First-principles data

[rev-vdW-DF2] solid C12H28GeN2S3 (SMILES CN(C)CC(C)(C)[S][Ge]1([S-])[S]C(C)(C)C[N+]1(C)C), molecular crystal, space group P21/c, 4 formula units per primitive cell: average germanium–sulfur bond length = 2.231 Å, average germanium–nitrogen bond length = 2.221 Å, shortest non-bonded S...H distance between molecules = 2.70 Å, shortest non-bonded C...H distance between molecules = 2.77 Å, shortest intermolecular H···H distance = 2.20 Å
[rev-vdW-DF2] solid C6H18Ge2S (SMILES [CH3][Ge]([CH3])([CH3])[S][Ge]([CH3])([CH3])[CH3]), molecular solid in C2/c, primitive cell of 2 formula units, assumed to pack like the corresponding silicon compound: average germanium–sulfur bond length = 2.260 Å, average germanium–carbon bond length = 1.963 Å, shortest non-bonded S...H distance between molecules = 2.98 Å, shortest intermolecular H···H distance = 2.32 Å, shortest non-bonded C...H distance between molecules = 2.99 Å